[r2SCAN+rVV10//rev-vdW-DF2] bond-breaking step SiH₃CH₃* → CH₃* + SiH₃* on Co/Si-terminated CoSi(100) with a pre-adsorbed iPr-dad layer of 0.6 nm⁻², 1.56 nm² cell, iPr-dad: 1,4-diisopropyl-1,4-diazabutadiene (remark: the same calculation in rev-vdW-DF2 missed its lab check on clean surfaces' barriers; the energy of spin polarization is rev-vdW-DF2's; the barrier may be too high, as the path starts above the reactants' lowest state; the slab's lower magnetic state isn't used): activation energy of the reverse reaction from the separately adsorbed products = 1.78 eV